DFT results

PBEsol run on SrCuGa6 [P4/mmm] finished: electronic density of states near the Fermi level (within about 0.4 eV) = 0.252 states/eV per atom
PBEsol run on AlAu2Ti, thin film exposing the (110) face, thickness ≈ 9 Å finished: a-axis length = 4.312 Å, unit cell dimension b = 6.954 Å, nearest-neighbor distance averaged over all atoms = 2.698 Å, thickness t measured between outermost atomic centres = 6.755 Å
r2SCAN+SOC run on Cu2PdHf2(100) [P4/mbm], 13.6 Å thick film finished: electronic density of states near the Fermi level (within about 0.2 eV) = 0.785 states/eV per atom
PET-MAD-S 1.6 (machine-learned potential) run on ordered In0.4Ga0.6Sb [I-4m2] finished: modulus of rigidity (Hill average) = 25.57 GPa, Hill-averaged Young's modulus = 64.55 GPa, C11 = 84.44 GPa, C12 = 17.08 GPa, C13 = 33.75 GPa, C33 = 69.08 GPa
HSE06 run on InPtMg [F-43m] finished: electronic density of states near the Fermi level (within about 0.2 eV) = 0.388 states/eV per atom, ⟨v_F⟩ = 10.49 10⁵ m/s
r2SCAN run on ZnMgSr(11-20) [P-6m2], 7.2 Å thick film finished: surface energy per unit area = 0.7 J m⁻²
TASK run on CoCaSb2 [P4/nmm] finished: electronic density of states near the Fermi level (within about 0.4 eV) = 0.547 states/eV per atom, spin polarization near the Fermi level = -16.87 %, largest on-site spin moment = 1.121 Bohr magnetons
HISS run on TaLaBa2O6 [C2/m] finished: theoretical largest E_g near the Fermi energy = 5.850 eV, theoretical electronic gap between occupied and empty levels = 5.850 eV